r²SCAN predicts that MnZn2 [I41/amd] has a width of hyperbolic range of 0.00 eV and a mean interband ε2 from 800 to 2500 nm of 41.
r²SCAN predicts that hexagonal AlLaSi [P-6m2, #187] has a width of hyperbolic range of 0.00 eV and a mean interband ε2 from 800 to 2500 nm of 42.
r²SCAN predicts that CeNiZn [P-62m] has a width of hyperbolic range of 0.00 eV and a mean interband ε2 from 800 to 2500 nm of 45.
r²SCAN predicts that rhombohedral Zn15Ag2Ca2 [R-3m, #166] has a width of hyperbolic range of 0.00 eV and a mean interband ε2 from 800 to 2500 nm of 56.
r²SCAN gives tetragonal Be2CuPd3 [P4/mmm, #123] a width of hyperbolic range of 0.00 eV and a mean interband ε2 from 800 to 2500 nm of 23.
r²SCAN gives tetragonal CuPtPd6 [P4/mmm, #123] a width of hyperbolic range of 0.00 eV and a mean interband ε2 from 800 to 2500 nm of 62.
r²SCAN gives orthorhombic GaK [Pnma, #62] a width of hyperbolic range of 0.82 eV and a mean interband ε2 from 800 to 2500 nm of 4.2.
r²SCAN predicts that tetragonal Mg4Sc [I4/mmm, #139] has a width of hyperbolic range of 0.00 eV and a mean interband ε2 from 800 to 2500 nm of 45.
r²SCAN predicts that hexagonal Ti2Ge [P-62m, #189] has a width of hyperbolic range of 0.00 eV and a mean interband ε2 from 800 to 2500 nm of 34.
r²SCAN gives Zr5SbP2 [I4/mcm] a width of hyperbolic range of 0.00 eV and a mean interband ε2 from 800 to 2500 nm of 40.
r²SCAN predicts that monoclinic HfY5P6 [C2/m, #12] has a width of hyperbolic range of 0.00 eV and a mean interband ε2 from 800 to 2500 nm of 2.5.
r²SCAN gives tetragonal Co8Fe [I4/mmm, #139] a width of hyperbolic range of 0.00 eV and a mean interband ε2 from 800 to 2500 nm of 28.